{"formula": "C12H8ClNO5S", "sg": "P-1", "xc": "r²SCAN+rVV10", "carbon 2p occupation number per atom": 2.8, "C 2p-band center vs. VBM (occupied states) [eV]": -4.58, "hydrogen 1s occupation number per atom": 0.7, "H 1s-band center vs. VBM (occupied states) [eV]": -5.59, "oxygen 2p occupation number per atom": 4.5, "O 2p-band center vs. VBM (occupied states) [eV]": -3.74}